crystal, space group, case, functional, remark, result, lab value
SnGeSi, "P-1, triclinic", -, LDA, -, DOS within ~0.4 eV of EF 0.072 states/eV per atom, -
KBa2BiO, "P4/mmm, tetragonal", at the lattice parameters of KBa2SbO, PBEsol0, -, calculated bandgap 1.32 eV, -
lutetium monosilicide, "Cmcm, orthorhombic", -, LAK, doubtful: it includes the strain energy of another functional's geometry, formation energy from the elements -0.76 eV per atom, -
AgLiHgSiS4, "I-4, tetragonal", -, GGA-PBEsol, -, elastic modulus C13 43.30 GPa; elastic modulus C33 65.95 GPa; elastic modulus C44 20.90 GPa; Poisson's ratio (Voigt–Reuss–Hill average) 0.345; vL (polycrystal) 4.096 km/s; transverse sound velocity vt of the polycrystalline aggregate 1.993 km/s, -
Cd4MgZnSe5Te, "Cm, monoclinic", -, AM05, -, calculated bandgap 0.71 eV, -
SrCa5Sb3At3, "Cm, monoclinic", under an applied pressure of 6 GPa, rSCAN, -, V/N 31.6 Å^3/atom, -
ScTi3Ag4, "I4mm, tetragonal", -, GGA-PBEsol, -, elastic modulus C33 148.2 GPa; elastic modulus C44 82.87 GPa; Poisson's ratio (Voigt–Reuss–Hill average) 0.309; vL (polycrystal) 4.975 km/s; transverse sound velocity vt of the polycrystalline aggregate 2.614 km/s; Debye temperature (elastic) 337.9 K, -
RbBiSeTe, R3m, -, r²SCAN, -, average electron effective mass 0.18 m_0, -
cadmium silicon phosphide chalcopyrite, -, biaxially strained by -1% in the (001) plane, LDA, -, calculated bandgap 1.34 eV, unstrained CdSiP2 (I-42d): band gap = 2.2 eV
NaH2I, P21/m, -, SevenNet-0+D3(BJ) (machine-learned potential), without LO-TO splitting, highest optical phonon frequency at Γ 4187 cm-1, -
VGeP, "P4/nmm, tetragonal", at the lattice parameters of TaGeP, PBEsol+DMFT, -, long-time d-shell moment in the paramagnet (maximum over sites) 0.206 Bohr magnetons; largest unscreened (instantaneous) d-shell local moment 1.885 Bohr magnetons; quasiparticle mass enhancement 1.285, -
Nb4InC2P, P-6m2, -, TM, -, calculated bandgap 0.00 eV, -
NiCu, "Pm-3m, cubic", -, OFR2, -, magnetic moment 0.09 Bohr magnetons per atom, -
Ca2SbF, Pmmn, -, r²SCAN, -, lowest q = 0 optical phonon frequency ν_opt (minus sign if imaginary) 60.29 cm-1; mean κ_lat (T = 300 K) 2.620 W/m·K; average lattice thermal conductivity of the isotopically pure crystal at room temperature 2.634 W/m·K, -
NaBC, "P6_3/mmc, hexagonal", biaxially strained by +1.5% in the (0001) plane, PET-OMat-S (machine-learned potential), -, V/N 9.9 Å^3/atom, -
ScRuCo2C, "P4/mmm, tetragonal", biaxially strained by +1% in the (001) plane, HSE, -, DOS within ~0.2 eV of EF 0.294 states/eV per atom; DOS spin polarization near EF 35.78 %; maximum local spin moment 1.762 Bohr magnetons, -
cubic double perovskite strontium aluminum niobate, -, +1.5% axial strain in the [111] direction, GGA-PBEsol, -, V/N 11.8 Å^3/atom, -
Cs2HfBr5I, "I4mm, tetragonal", "+2% uniaxial deformation along [110], cell otherwise fixed", GGA-PBEsol, -, calculated bandgap 2.61 eV, -
BaSr2NiO4, "C2/c, monoclinic", under an applied pressure of 5 GPa, GGA-PBEsol, -, magnetic moment 0.25 Bohr magnetons per atom, -
InSc2AlSb4, R3m, -, SevenNet-0 (machine-learned potential), -, G_VRH 8.81 GPa; Young's modulus (Voigt–Reuss–Hill average) 24.76 GPa; elastic modulus C11 52.73 GPa; elastic modulus C12 34.46 GPa; elastic modulus C13 37.76 GPa; elastic modulus C33 70.65 GPa, -
Nb3WS8, "R-3m, rhombohedral", -, BEEF-vdW, -, V/N 20.7 Å^3/atom, -
Ca2InCuP2, P-6m2, -, r²SCAN+SOC, -, DOS within ~0.2 eV of EF 0.391 states/eV per atom, -
PbGe2Si7, "R3m, rhombohedral", -, r²SCAN, "metallic, and in good metals electrons carry most of the heat; the lattice part leaves out scattering by electrons, so may be too high", lowest q = 0 optical phonon frequency ν_opt (minus sign if imaginary) 41.56 cm-1; mean κ_lat (T = 300 K) 23.22 W/m·K; lattice thermal conductivity perpendicular to the c axis at room temperature 31.91 W/m·K; average lattice thermal conductivity of the isotopically pure crystal at room temperature 25.68 W/m·K, -
magnesium cyanamide, "P6_3/mmc, hexagonal", under an applied pressure of 3 GPa, r²SCAN, -, lattice parameter a 3.212 Å; cell length c 9.393 Å; calculated density 2.545 g cm⁻³; average nearest-neighbor distance ⟨dNN⟩ 1.460 Å; distance from nitrogen to the closest atom in its first coordination shell 1.223 Å; maximum distance from N to its first-shell neighbors 1.223 Å, -
MgSnP2O8, "C2/m, monoclinic", -, DD-RSH-CAM, -, calculated bandgap 7.43 eV, -
In4Ga3As7, "R3m, rhombohedral", -, PET-OMAD-S (machine-learned potential), -, elastic modulus C44 24.80 GPa; Poisson's ratio (Voigt–Reuss–Hill average) 0.284; empirical Vickers hardness estimate 4.304 GPa; vL (polycrystal) 4.157 km/s; transverse sound velocity vt of the polycrystalline aggregate 2.284 km/s; Debye temperature (elastic) 256.2 K, -
Al2GaN2As, P3m1, -, r²SCAN, without LO-TO splitting, highest optical phonon frequency at Γ 655 cm-1, -
ordered Mg0.25Cd0.25Zn0.5Se0.5S0.5, "C2, monoclinic", -, r²SCAN, -, lowest q = 0 optical phonon frequency ν_opt (minus sign if imaginary) 66.97 cm-1, -
PdCuAl2, "P4/mmm, tetragonal", -, GGA-PBEsol, -, V/N 13.5 Å^3/atom, -
BaSr3Li3AgAs4, "Cm, monoclinic", -, optB88-vdW, doubtful: it includes the strain energy of another functional's geometry, energy relative to the composition-weighted average of Ba4Li3AgAs4 and Sr4Li3AgAs4 in their Imm2 forms 3.844 meV/atom, -
Rb2HfI6, R-3, -, vdW-DF, -, V/N 46.7 Å^3/atom, -
ordered Ga0.5Al0.5As0.75P0.25, "Fmm2, orthorhombic", -, GGA-PBEsol, -, V/N 22.1 Å^3/atom, -